DFT results

K2Zn3Te4 (Ibam) by r²SCAN+rVV10 -> magnetic moment per atom 0.00 Bohr magnetons per atom
Y5HfAl3Si6 (Imm2) by r²SCAN -> magnetic moment per atom 0.00 Bohr magnetons per atom
BaMg2Sb2 (P-3m1) by r²SCAN -> magnetic moment per atom 0.00 Bohr magnetons per atom
CuInMo3O8 (P6_3mc) by r²SCAN -> magnetic moment per atom 0.00 Bohr magnetons per atom